Calculated properties

| Compound | Space group | Case | Theory | Remark | Result |
|---|---|---|---|---|---|
| shorted FeCAP made of (111)-oriented Pca21 ZrO2 and Ru(0001) electrodes | - | 4 cation planes thick, hcp Ru strained to fit the film, abrupt single-domain model, polarization counted from cubic fluorite, at the interface that the polarization points toward | r2SCAN+rVV10 | not checked against measurements | distance from the film's outermost cations to the electrode's first plane 2.78 Å; buckling of the electrode's first plane 0.15 Å; Bader charge of the nearer half of the electrode -0.79 e/nm²; mean Bader charge of the film's outermost O -1.27 e; greatest height of the film's O beyond its outermost cations 0.78 Å |
| Li2Pt | P6/mmm | r2SCAN structure | PBEsol | the lattice has imaginary phonons at 295 K in one or more functionals | mean Fermi velocity 9.05 ×10⁵ m/s |